Crystal; Space group; Method; Remark; Result
rhombohedral Sr2Rh3Sn; R-3m; r2SCAN meta-GGA; -; "σ_abs/V for a small spherical nanoparticle in water at λ = 400–700 nm 24 μm²/μm³; σ_abs/V for a small spherical nanoparticle in water at λ = 700–1350 nm 5.4 μm²/μm³"
orthorhombic TaNiRuRh; Pmmm; r2SCAN meta-GGA; -; "Ni magnetic moment 0.10 μ_B; Ru magnetic moment 0.05 μ_B; Rh magnetic moment 0.06 μ_B"
monoclinic MnV2Br6; C2/m; r2SCAN+U+rVV10 shifted to the HSE06 gap; -; "lowest photon energy with direct absorption coefficient α_dir ≥ 1 μm⁻¹ 3.88 eV; calculated absorption edge offset above Eg 0.30 eV; lowest photon energy with direct absorption coefficient α_dir ≥ 10 μm⁻¹ 5.50 eV; direct optical absorption coefficient α at λ = 589 nm 0.00 per μm; ideal solar conversion efficiency of a 0.5 micron thick PV cell without phonon-assisted absorption 0.2 %"
Rb2NpPuBr8; P-1; HSE06 hybrid DFT; -; calculated minimum vertical gap between the valence and conduction bands 2.68 eV
orthorhombic GaNpO; Pmmn; r2SCAN meta-GGA; -; ΔHf -1.87 eV atom⁻¹
Na3As; P63/mmc; r2SCAN meta-GGA; -; energy separation between the two highest valence bands 0.00 eV
La2Zn6Si3; P-62m; r2SCAN meta-GGA; -; density of states at the Fermi level 0.096 per eV per atom
TmB2C2; P4/mbm; r2SCAN meta-GGA; -; density of states at the Fermi level 0.16 per eV per atom
Sr2Ni(BO3)2; C2/m; r2SCAN+U shifted to the HSE06 gap; -; "n(589 nm) at 15° from c 1.74; refractive index at 589 nm in a direction 20° from the b axis 1.80; RI at 589 nm (vibration direction 23° from a) 1.80"
moskvinite KNa2YSi6O15; -; r2SCAN shifted to the HSE06 gap; -; "refractive index along the a axis at 589 nm 1.56; refractive index n along [010] at λ = 589 nm 1.55; c-axis refractive index at 589 nm 1.56"
tetragonal FePd9Al2; P4/mmm; r2SCAN meta-GGA; -; ΔHf -0.45 eV atom⁻¹
hexagonal Hf4SnAsN2; P-6m2; r2SCAN meta-GGA; -; "number of electrons in occupied 5d states per Hf atom 2.8; DOS-weighted average of E − EF over occupied Hf 5d states -3.54 eV; number of electrons in occupied 5s states per Sn atom 1.4; DOS-weighted average of E − EF over occupied Sn 5s states -8.20 eV; number of electrons in occupied 5p states per Sn atom 2.8; DOS-weighted average of E − EF over occupied Sn 5p states -3.67 eV"
tetragonal Ca2Rh4InSb3; P-4m2; r2SCAN meta-GGA; -; "minimum rhodium–antimony bond distance d_min 2.54 Å; minimum rhodium–indium bond distance d_min 2.66 Å; minimum calcium–rhodium bond distance d_min 3.33 Å"
ThSbNSe2; P4/nmm; HSE06 hybrid DFT; -; calculated bandgap 0.14 eV
trigonal SrMgZn2In2; P-3m1; r2SCAN meta-GGA; -; "interband imaginary permittivity ε″ at 3 eV 11; interband imaginary permittivity ε″ at 5 eV 4.4"
Sc4SiSeS2; P2/m; r2SCAN meta-GGA; -; "average Bader charge of Sc 1.62 e; average Bader charge of Si -1.93 e; average Bader charge of Se -1.44 e; average Bader charge of S -1.56 e"
Ba3GeSe5; Pnma; HSE06 hybrid DFT; -; "calculated minimum vertical gap between the valence and conduction bands 2.42 eV; calculated energy gap including spin-orbit interaction 2.28 eV"
monoclinic Ga2TiF8; C2/m; r2SCAN+U; -; electron m* (∥ b) 1.9 m0
orthorhombic La3SbP2; Immm; HSE06 hybrid DFT; -; calculated bandgap 0.00 eV
monoclinic Y3PdSn3; C2/m; r2SCAN meta-GGA; -; "minimum palladium–tin bond distance d_min 2.65 Å; shortest Sn–Sn bond length 2.96 Å; minimum yttrium–tin bond distance d_min 3.04 Å"
tetragonal Y2RhIrB2N2; P-4m2; r2SCAN meta-GGA; metallic, and in good metals electrons carry most of the heat; "B/G ratio 2.08; longitudinal wave speed cL 6.40 km s⁻¹; transverse elastic wave velocity vt 3.47 km s⁻¹; vm 3.87 km s⁻¹; Debye temperature (ΘD) 492 K; theoretical minimum κL 1.4 W/(m K)"
K2Po(OH)6; R-3; HSE06 hybrid DFT; -; "calculated minimum vertical gap between the valence and conduction bands 4.49 eV; calculated energy gap including spin-orbit interaction 3.39 eV; calculated lowest direct energy gap with spin–orbit effects 3.66 eV"
MgZrPt2Sb2; I-42d; r2SCAN shifted to the HSE06 gap; -; "calculated absorption edge offset above Eg 0.16 eV; lowest photon energy with direct absorption coefficient α_dir ≥ 10 μm⁻¹ 1.34 eV; direct optical absorption coefficient α at λ = 589 nm 26 per μm; ideal solar conversion efficiency of a 0.5 micron thick PV cell without phonon-assisted absorption 16.4 %"
monoclinic Ba2In2Al; C2/m; r2SCAN meta-GGA; -; "number of electrons in occupied 3p states per Al atom 2.5; DOS-weighted average of E − EF over occupied Al 3p states -2.21 eV"
CaIn4Ga2; P4/nbm; r2SCAN meta-GGA; -; bulk resistivity times mean free path along the axis where the product is largest 35.9 ×10⁻¹⁶ Ω m²
Ca3Cu8Ga; R3m; r2SCAN meta-GGA; -; ΔHf -0.09 eV atom⁻¹
tetragonal HfGeS; P4/nmm; r2SCAN meta-GGA; -; "average Bader charge of Hf 1.88 e; average Bader charge of Ge -0.64 e; average Bader charge of S -1.25 e"
rhombohedral Na3NiSn3O8; R-3m; r2SCAN+U; -; ΔHf -1.73 eV atom⁻¹
NaBaAgSnSe4; I-4; r2SCAN+rVV10; -; "electron density-of-states effective mass 0.27 m0; Nc at 300 K 3.4e+18 per cm³; gap to the next-higher conduction band 1.53 eV; hole effective mass mh* 0.90 m0; density-of-states mass md* for holes 0.99 m0; effective DOS Nv (T = 300 K) 2.5e+19 per cm³"
HfIr4Zn2Ga; P4/mmm; r2SCAN meta-GGA; -; "interband imaginary permittivity ε″ at 3 eV 16; interband imaginary permittivity ε″ at 5 eV 10"
Ca3Ni6PtC2; R-3m; r2SCAN meta-GGA; -; "reflectivity at 450 nm 45 %; reflectivity at 550 nm 53 %; reflectivity at 633 nm 53 %; reflectivity at 650 nm 53 %"
monoclinic YAu5; Cm; r2SCAN meta-GGA; -; "number of electrons in occupied 4d states per Y atom 2.1; DOS-weighted average of E − EF over occupied Y 4d states -3.27 eV; number of electrons in occupied 5d states per Au atom 9.7; DOS-weighted average of E − EF over occupied Au 5d states -4.71 eV"